Simulation summary

* amorphous HfO2 with 6.7 OH per 100 Å² of surface, bis(ethylcyclopentadienyl)ruthenium adsorbed on a full inhibitor layer of bis(dimethylamino)dimethylsilane (bound by SiMe2(NMe2)2 + H* → SiC4H12N* + C2H7N; 1.7 per nm²), slab cell with a surface area of 1.19 nm²: rev-vdW-DF2//r2SCAN+rVV10 (remark: not checked against measurements; one patch of a glass that a learned potential made) molecular adsorption energy (negative if bound) -0.67 eV
* clean α-Al2O3(0001) surface, surface Al atom (bonded to 5 O; 1.6 Å below the adsorbate-free surface's top heavy atom) beside reacted WF6 (split into F4W (on Al and O) and 2 × F (on Al)), adsorbed at a surface density of 0.73 × 10¹⁴ per cm²: HSE06 ΔSCF on r2SCAN+rVV10 geometries (remark: its lab check passed, but had no case like this; other products may be lower) core-level Al 2p3/2 binding-energy shift (relative to the substrate's own line) 0.90 eV
* a-SiO2 (1 OH per 6 Si, Si36O75H6 supercell), one NH3 molecule, diffusion bottleneck of a single cell, in an Si9O9 ring, centered 1.73 Å from the closest atom of the guest-free glass, closest contact d(H–O) = 1.88 Å: transition-state theory on r2SCAN+rVV10 (remark: not checked against measurements; the glass is a bond-switching model; uncertain by an order of magnitude or more; a real film may be far more permeable) log10 of the permeability in mol/(m s Pa) (that cell's, dilute gas, 200 °C) -20.0, log10 of the permeability in mol/(m s Pa) (that cell's, dilute gas, 400 °C) -18.9
* RhCl(CO)2* + O* → RhCl(CO)* + CO2* on Rh(111) (9.9 O/nm² precoverage), lateral cell area: 1.01 nm²: RPBE//rev-vdW-DF2 (remark: the layer rearranges into a higher form than its reference, and a lower one may exist; the search may have missed a lower arrangement of the layer; the barrier may be too low, as DFT didn't follow the whole path; DFT didn't follow the whole path) activation barrier from the separately adsorbed reactants 1.27 eV
* gas-phase reaction Sb(NHtBu)3 → Sb(NH2)(NHtBu)2 + Me2C=CH2: ωB97M-V//PBE0-D3(BJ) (remark: not checked against measurements) activation enthalpy at 298 K (one step) 271.7 kJ/mol, Gibbs energy of activation at 298 K and 1 bar (one step) 272 kJ/mol, Gibbs energy of activation at 500 K and 1 bar (one step) 273 kJ/mol, Gibbs energy of activation at 700 K and 1 bar (one step) 274 kJ/mol
* two-atom system of uncharged Ne and Ir in free space, lowest-energy state found, with respect to the isolated atoms: scalar-relativistic r2SCAN (remark: not checked against measurements; lacks spin-orbit coupling, which matters here) interaction energy (2.6 Å apart) 0.084 eV, interaction energy (2.8 Å apart) 0.032 eV
* CCHCH2CCCH2CH2CHO* + O* → CCHCH2CCCH2CH2CO* + OH* step on the (0001) surface of Ru: optB88-vdW//rev-vdW-DF2 (remark: the same calculation in rev-vdW-DF2 missed its lab check; a lower path, on which other bonds change too, may exist) activation barrier from the separately adsorbed reactants 1.71 eV
* aqueous conversion of [WO2(C2H4NO2)(OH)2]⁻ (distorted octahedral, singlet, ligand bound by 1 amine N and 1 carboxyl O) to [WO3(C2H4NO2)]⁻ (trigonal bipyramidal, singlet, ligand bound by 1 amine N and 1 carboxyl O), balanced by liquid water; ligand, in any protonation state: glycinate: r2SCAN-D4/SMD//B3LYP-D4 with no outer waters (remark: not checked against measurements) standard Gibbs energy change at 25 °C 17.5 kJ/mol
* clean W(110) surface, reaction Hf(MeCp)2Me(OMe) → Hf(MeCp)2(OMe)* + Me* (Hf(MeCp)2Me(OMe) = methoxo(methyl)bis(methylcyclopentadienyl)hafnium) at a full inhibitor layer of (dimethylamino)trimethylsilane (bound by SiMe3(NMe2) → SiC5H14N* + ½ H2; 2.0 per nm²), less one molecule per cell,, slab cell with a surface area of 1.48 nm²: r2SCAN+rVV10 (remark: not checked against measurements) reaction energy (from the separated reactants to the adsorbed products) -2.28 eV
* MoO2Br2* → MoO2Br* + Br* on Mo(110) precovered with 10.7 NH/nm², lateral cell area: 1.12 nm²: RPBE//rev-vdW-DF2 (remark: the layer rearranges into a higher form than its reference, and a lower one may exist; the barrier may be far too high, as the path may not begin at the reactant's lowest pose; the saddle has no imaginary mode on a rigid slab) activation barrier from the adsorbed reactant 1.44 eV
* gas-phase dissociative ionization e⁻ + MgH(NHMe) → MgH + NHMe⁺ (rearranged) + 2 e⁻: ωB97M-V//ωB97X-D3(BJ) (remark: not checked against measurements) thermochemical threshold energy at 0 K 9.19 eV
* gas-phase reaction AlH3(NEtMe2) + NH3 → AlH2(NH2)(NEtMe2) + H2: PBE0-D3(BJ) (remark: not checked against measurements) reaction enthalpy at 298 K -59.5 kJ/mol, reaction entropy at 298 K and 1 bar -36 J/(mol K)